First-principles data

| compound | symmetry | case | method | remark | result |
|---|---|---|---|---|---|
| corundum (Al2O3) | - | defect pair of hafnium on the aluminum site and nitrogen on the oxygen site (Hf_Al–N_O), charge +1, spin 1/2, about C1 symmetry, nucleus: O with 3 Al at 1.85 to 2.02 Å and 1 Hf at 1.97 Å, 4.06 Å from the atom with the most spin | r2SCAN on HSE06 geometries | - | e²qQ/h for ¹⁷O 2.10 MHz; net spin within the atom's Voronoi cell 0.019 electrons |
| HfZrO4 | Pc | C on O's site next to La on Zr's site, polar orthorhombic phase, Hf and Zr in alternate (001) planes, charge 0, spin 1/2, on the O site with 1 Hf and 2 Zr at a mean 2.11 Å, about C1 symmetry, nucleus: O with 2 Hf at 2.15 to 2.18 Å and 2 Zr at 2.15 to 2.36 Å, 2.55 Å from the atom with the most spin | DD-PBE0 on HSE06 geometries | the sign means little, as η is near 1 | e²qQ/h for ¹⁷O -1.25 MHz |
| wurtzite OZn | - | defect pair of silver on the zinc site and sulfur on the oxygen site (Ag_Zn–S_O), charge 0, spin 1/2, about C3v symmetry, nucleus: O with 3 Zn at 1.93 to 1.95 Å and 1 Ag at 2.19 Å, 2.19 Å from the atom with the most spin, mean of 3 alike | r2SCAN on HSE06 geometries | - | e²qQ/h for ¹⁷O 0.75 MHz; net spin within the atom's Voronoi cell 0.078 electrons |
| monoclinic O2Zr | P2_1/c | defect pair of scandium on the zirconium site and hydrogen at an interstitial site (Sc_Zr–H_i), charge +1, spin 1/2, about C1 symmetry, nucleus: O with 3 Zr at 2.06 to 2.17 Å, 2.8 Å from the atom with the most spin | r2SCAN on HSE06 geometries | a lower, rearranged state exists | e²qQ/h for ¹⁷O 0.72 MHz; net spin within the atom's Voronoi cell 0.038 electrons |
| Si2N2O | Cmc21 | Al on Si's site next to O on N's site, charge +1, spin 1/2, about C1 symmetry, nucleus: O with 2 Si at 1.73 Å and 1 Al at 1.85 Å, part of the defect, 2.89 Å from the atom with the most spin | r2SCAN on HSE06 geometries | - | e²qQ/h for ¹⁷O 5.02 MHz; net spin within the atom's Voronoi cell -0.002 electrons |
| alpha-quartz O2Si | P3_221 | defect pair of sulfur on the oxygen site and a missing silicon atom (S_O–V_Si), charge -1, spin 1/2, about C1 symmetry, nucleus: O with 2 Si at 1.61 to 1.80 Å, part of the defect, 2.74 Å from the atom with the most spin | r2SCAN on HSE06 geometries | this charge is never the stable one | e²qQ/h for ¹⁷O -6.47 MHz; net spin within the atom's Voronoi cell 0.002 electrons |
| monoclinic HfO2 | - | defect pair of carbon on the oxygen site and magnesium on the hafnium site (C_O–Mg_Hf), charge 0, spin 1, on the O site with 3 Hf at a mean 2.08 Å, about C1 symmetry, nucleus: O with 1 C at 1.33 Å, 1 Mg at 2.15 Å and 2 Hf at 2.18 to 2.73 Å, 1.33 Å from the atom with the most spin | r2SCAN on HSE06 geometries | the ground state is unsure | e²qQ/h for ¹⁷O -6.04 MHz; net spin within the atom's Voronoi cell 0.279 electrons |
| rock-salt MgO | - | defect pair of lithium on the magnesium site and nitrogen on the oxygen site (Li_Mg–N_O), charge 0, spin 1, about C2v symmetry, nucleus: O with 6 Mg at 2.09 to 2.14 Å, 2.92 Å from the atom with the most spin, mean of 2 alike | r2SCAN on HSE06 geometries | - | e²qQ/h for ¹⁷O -1.12 MHz; net spin within the atom's Voronoi cell 0.056 electrons |
| zircon-type O4SiZr | - | lanthanum on the zirconium site (La_Zr), charge +1, spin 1, about C1 symmetry, nucleus: O with 1 Si at 1.68 Å, 1 Zr at 2.23 Å and 1 La at 2.60 Å, 5.15 Å from the atom with the most spin | r2SCAN on HSE06 geometries | the defect's images may have set the spin's place | e²qQ/h for ¹⁷O -6.09 MHz; net spin within the atom's Voronoi cell 0.407 electrons |
| cubic O3Y2 | Ia-3 | copper on the yttrium site (Cu_Y), charge -1, spin 1/2, on the Y site with 6 O at a mean 2.28 Å, about C1 symmetry, nucleus: O with 1 Cu at 2.05 Å and 3 Y at 2.24 to 2.33 Å, 2.05 Å from the atom with the most spin | r2SCAN on HSE06 geometries | - | e²qQ/h for ¹⁷O -3.53 MHz; net spin within the atom's Voronoi cell 0.055 electrons |
| wurtzite AlN | - | defect pair of oxygen on the nitrogen site and zirconium on the aluminum site (O_N–Zr_Al), charge +1, spin 1/2, about Cs symmetry, nucleus: O with 3 Al at 1.88 to 1.92 Å and 1 Zr at 2.20 Å, part of the defect, 2.2 Å from the atom with the most spin | r2SCAN on HSE06 geometries | - | e²qQ/h for ¹⁷O 1.64 MHz; net spin within the atom's Voronoi cell 0.066 electrons |
| rutile (O2Ti) | - | missing oxygen atom (V_O), charge 0, spin 1, about C1 symmetry, nucleus: O with 3 Ti at 1.75 to 2.03 Å, 7.2 Å from the atom with the most spin | r2SCAN on HSE06 geometries | - | e²qQ/h for ¹⁷O 1.29 MHz; net spin within the atom's Voronoi cell 0.010 electrons |